DFT results

crystal  symmetry  case  method  remark  result
the reaction Rh(CH2CHCH2)(CO)2(g) + 17/2 O3(g) → Rh(s) + 5 CO2(g) + 2 H2(g) + 17/2 O2(g) + 1/2 H2O(g)  -  -  r2SCAN+rVV10//rev-vdW-DF2  this method missed its lab check, putting depositions too far uphill  electronic reaction energy -33.45 eV; reaction free energy with each gas at 1 bar (200 °C) -37.54 eV; reaction free energy with each gas at 1 bar (300 °C) -38.36 eV; reaction free energy with each gas at 1 bar (400 °C) -39.17 eV
ZnInGaO4  R3m  yttrium substitutional on gallium, ordered model, neutral  GGA-PBEsol  -  distance from Y to O (the 3 nearest O) 2.11 Å; stretching force constant between Y and O (the 3 nearest O) 10.9 eV/Å²; distance from Y to O (the 4th nearest O) 2.17 Å; stretching force constant between Y and O (the 4th nearest O) 6.6 eV/Å²; distance from Y to O (the 5th nearest O) 2.19 Å; stretching force constant between Y and O (the 5th nearest O) 6.3 eV/Å²
isolated system of one neutral hydrogen atom and one neutral phosphorus atom  -  lowest electronic state found, classical scattering by the repulsive part of the potential, H striking P at rest, by laboratory energy  scalar-relativistic r2SCAN  not checked against measurements  nuclear stopping cross section (at 103 eV) 4.59 eV Å²; nuclear stopping cross section (at 310 eV) 5.07 eV Å²; nuclear stopping cross section (at 1033 eV) 4.64 eV Å²; nuclear stopping cross section (at 3098 eV) 3.52 eV Å²
zinc blende BAs  -  interstitial iron atom  r²SCAN  a lower state may be missing  unpaired electrons (charge +1) 3; unpaired electrons (charge 0) 2; local moment on the Fe atom (charge +1, in its PAW sphere) 2.32 μB; local moment on the Fe atom (charge 0, in its PAW sphere) 1.82 μB
bare TiO2 anatase (101) surface  -  surface O atom (bonded to 3 Ti; 2.4 Å below the surface's top heavy atom; one of 6 alike)  r2SCAN+rVV10  -  shortest bond length O-Ti 1.78 Å; longest bond length O-Ti 2.07 Å
zircon-type ZrSiO4  -  yttrium substitutional on silicon  r2SCAN with HSE06 band edges + a polaron self-interaction correction  this method missed its lab check on levels  zero phonon line (electron capture at charge 0) 4.51 eV; relaxation energy (electron capture at charge 0) 1.52 eV; mean phonon energy (electron capture at charge 0) 80 meV; classical barrier to nonradiative capture (electron capture at charge 0) 1.47 eV; emission width at 300 K (electron capture at charge 0) 0.86 eV
hcp Ru(0001) / C11b Re2Al(103) junction  -  listed from the bottom up, matched at 18:6 surface cells, strained by up to 2.8%, close-packed rows parallel  GGA-PBEsol  the same calculation in r2SCAN missed its lab check; an idealized interface; a lower structure may exist  work of adhesion (between the lower Ru and the upper Re2Al) 5.44 J/m²
reaction N2H4* → 2 NH2* on Ir(111) precovered with 1.9 (MeCp) per nm²  -  1.61 nm² cell  r2SCAN+rVV10//rev-vdW-DF2  the same calculation in rev-vdW-DF2 missed its lab check on clean surfaces' barriers; the clean surface's cell may differ in width  energy of the transition state less that on the clean surface, both relative to the gas 0.57 eV
MoO2Cl2 adsorbed on fluorinated rutile SnO2(110) with 4.7 terminal and 4.7 bridging F per nm²  -  coverage 0.78 per nm², intact  r2SCAN+rVV10  at best metastable, as a reacted form is lower in r2SCAN+rVV10  shortest bond from adsorbate Mo to surface F 2.24 Å; shortest bond from adsorbate O to surface Sn 2.13 Å; largest change in Mo-O bond length on adsorption 0.101 Å; largest change in Mo-Cl bond length on adsorption 0.052 Å
cleavage of bromine from surface-bound AlHBr, with AlH and Br both staying adsorbed, on Al3Ta(110) terminated by aluminum  -  -  r2SCAN+rVV10//rev-vdW-DF2  this method puts whole depositions too far uphill  reaction energy (each species adsorbed separately) 0.60 eV
gas-phase dissociation Zr(OMe)4⁺ → Zr(OMe)3⁺ + OCH3  -  -  ωB97M-V//ωB97X-D3(BJ)  not checked against measurements  dissociation energy at 0 K 1.69 eV
InAs (F-43m) with C on 3.12% of the In sites (5.6×10²⁰ cm⁻³)  -  periodic array of neutral dopants, at the undoped r2SCAN+rVV10 lattice  r²SCAN  not checked against measurements  mean linear lattice strain if the cell were freed -0.602 %; linear lattice strain per dopant density -10.84 Å³; calculated change in the band gap from the dopants' lattice strain alone 0.099 eV
amorphous SiBCN containing 8 atomic percent hydrogen (modeled as Si28B24N54C8H10)  -  reaction Si-C + HF → Si-F + H-C of one molecule with one Si-C bond, at one 1.9 Å bond picked as typical, with the attacked Si bonded to 3 N and 1 C, and the leaving C to 2 B and 2 Si at angles of 99°, 107° and 119° to the bond  PBE0-D3(BJ) on r2SCAN+rVV10 geometries  the same calculation in r2SCAN+rVV10 missed its lab check on reaction energies; the glass is a bond-switching model; other bonds change too; this glass's gap and easiest reactions may be those of defects; the molecule splits at another bond first  reaction energy (from the free gas and the empty glass, negative if favourable) -0.07 eV
the reaction Al(Me-amd)* → Al* + Me-amd* on Al-terminated θ-CuAl2(001) precovered with 8.2 N per nm²  -  1.46 nm² cell, Me-amd: N,N'-dimethylacetamidinate  optB88-vdW//rev-vdW-DF2  the same calculation in rev-vdW-DF2 missed its lab check on clean surfaces' barriers; the surface itself rearranges; the saddle has no imaginary mode on a rigid slab; the search may have missed a lower arrangement of the layer; may include a further rebuilding of the surface; the barrier may be too low, as DFT didn't follow the whole path; DFT didn't follow the whole path  activation barrier from the adsorbed reactant 0.96 eV
amorphous organosilicate dielectric (SiCOH) containing one -CH3 group per silicon atom (simulated as Si22C22O33H66)  -  reaction Si-O + HCl → Si-Cl + H-O of one molecule with one Si-O bond, at one 1.63 Å bond picked as typical, with the attacked Si bonded to 3 O and 1 C, and the leaving O to 2 Si at an angle of 133° to the bond  transition-state theory on r2SCAN+rVV10  not checked against measurements; the glass is a bond-switching model; rough, as the saddle's unstable mode wasn't resolved; no tunnelling or back reaction  log10 of the prefactor in s⁻¹ (including the zero-point term, 900 °C) 11.8
the aqueous cleavage of the Si-Si bond of SiH(OH)-SiH2 in the ring SiH(OH)(SiH2)3 (a cluster model of amorphous silicon) by HF2⁻  -  3 further explicit waters, etchant at 1 mol/L, associative path  LC-ωPBE-D3(BJ)/SMD//B3LYP-D4  this method missed its lab check  Gibbs energy of the reactant complex relative to the separated reactants (25 °C) 26.8 kJ/mol; Gibbs energy of the first transition state relative to the separated reactants (Si-F forms, 25 °C) 52.1 kJ/mol; Gibbs energy of the first intermediate relative to the separated reactants (adduct, 25 °C) 34.6 kJ/mol; Gibbs energy of the second transition state relative to the separated reactants (Si-Si breaks, 25 °C) 45.9 kJ/mol; Gibbs energy of the second intermediate relative to the separated reactants (with the bond broken and a new group on the center, 25 °C) 14.0 kJ/mol; Gibbs energy of the third transition state relative to the separated reactants (2 H transfers, 25 °C) 18.2 kJ/mol